Simulation summary

[DFT (PBEsol)] Ag2H2F5 (Immm), (010) slab, t_film = 9.6 Å: γ_surf = 0.15 J/m2
[DFT (PBEsol)] MoNi2Al (P4/mmm), (110) slab, t_film = 3.8 Å: γ_surf = 2.22 J/m2
[DFT (PBEsol)] Al5P2As3 (C2), (100) surface, 17.7 Å film: γ_surf = 1.50 J/m2
[DFT (r2SCAN)] alpha-lithium iridate (C2/m), (010) slab, t_film = 12.6 Å: γ_surf = 2.61 J/m2